DFT results

Within r2SCAN meta-GGA, Sb substituting for Si in In2Si2O7 in Fd-3m (1 in 8) is found to have a lattice parameter a of 9.563 Å, an average bond length at the dopant site (6 nearest neighbors) of 1.964 Å and a ΔV/V (per-atom volumes) of 4.189 %.